Simulation summary

r2SCAN meta-GGA predicts that neutral As(Sb) in La6Sb2AsTe3 [P-1] (36-atom cell, chemical potentials of the pure elements) has a defect formation energy of -0.67 eV.
r²SCAN+rVV10 gives AgMnSe2 [P-3m1] a DOS within ~0.4 eV of EF of 0.368 states/eV per atom, a spin polarization ratio near the Fermi energy of 92.12 % and a maximum spin magnetic moment on a single atom of 4.148 μ_B.